When HfAlSi [Fdd2] is calculated with r2SCAN+SOC, the average DOS within approximately ±0.2 eV of the Fermi level is 0.625 states/eV per atom.
We ran r2SCAN+SOC on LaCuSi [P63/mmc] (-4.5% uniaxial strain along [11-20]) and found that its average DOS within approximately ±0.2 eV of the Fermi level is 0.620 states/eV per atom.
When ZrZnGa [C2/m] (on the lattice of ZrAuGa) is calculated with DFT-r2SCAN, the average DOS within approximately ±0.2 eV of the Fermi level is 0.338 states/eV per atom, the direction-averaged ωp is 3.341 eV and the direction-averaged ρλ is 22.56 10⁻¹⁶ Ω m².
When MnP-type tungsten monophosphide [Pnma] (+1% strain applied along the [100] axis) is calculated with r2SCAN+SOC, the average DOS within approximately ±0.2 eV of the Fermi level is 0.380 states/eV per atom, the E_strained − E_unstrained is 1.061 meV/atom and the longitudinal stress in uniaxial tension (+) or compression (−) is 2.310 GPa.
When TaCo2P2 [P-3m1] is calculated with vdW-DF3-opt2, the average DOS within approximately ±0.2 eV of the Fermi level is 0.539 states/eV per atom.
When NbTiMo4 [Cmm2] is calculated with DFT-PBEsol, the average DOS within approximately ±0.2 eV of the Fermi level is 0.820 states/eV per atom, the Voigt–Reuss–Hill shear modulus is 85.44 GPa, the E_VRH is 228.1 GPa, the direction-averaged ωp is 6.531 eV, the direction-averaged ρλ is 7.072 10⁻¹⁶ Ω m² and the Poisson's ratio (Hill) is 0.335.
When MoAl5 [Amm2] is calculated with DFT-HSE06, the average DOS within approximately ±0.2 eV of the Fermi level is 0.367 states/eV per atom.
When Mn2CdZnO4 [I-42m] is calculated with TASK (remark: not the ground state), the average DOS within approximately ±0.2 eV of the Fermi level is 0.049 states/eV per atom, the spin polarization around the Fermi energy is 100 % and the maximum atom-resolved spin moment is 4.530 Bohr magnetons.
When Cu2ZnAl [Fm-3m] (in the Ir2ZnAl lattice) is calculated with DFT-PBEsol, the average DOS within approximately ±0.2 eV of the Fermi level is 0.181 states/eV per atom, the mean Fermi speed is 13.88 10⁵ m/s, the direction-averaged ωp is 8.294 eV and the direction-averaged ρλ is 9.826 10⁻¹⁶ Ω m².
When AuZn3 [P63/mmc] (in the PdZn3 lattice) is calculated with DFT (LDA), the average DOS within approximately ±0.2 eV of the Fermi level is 0.232 states/eV per atom.
We ran SOGGA on SrMgZn2Ge2 [P-3m1] (biaxially strained by -2.4% in the (0001) plane, cell otherwise fixed) and found that its average DOS within approximately ±0.2 eV of the Fermi level is 0.192 states/eV per atom, its E_strained − E_unstrained is 13.54 meV/atom and its avg. in-plane stress (+ = tension) is -4.886 GPa.
When MgNb2Ir3 [P4/mmm] is calculated with r2SCAN+rVV10, the average DOS within approximately ±0.2 eV of the Fermi level is 0.746 states/eV per atom.